| Compound | Space group | System | Functional | Wire-grid polarizer extinction ratio at 207 nm [dB] | Wire-grid polarizer transmittance at 207 nm [%] |
|---|---|---|---|---|---|
| Ca₂Al₃C₄ | R3̄m | gap: HSE06, wavelength: 207, period: 100, width: 30, height: 150 | Meep, on r2SCAN with the gap of HSE06 | 39.6 | 28 |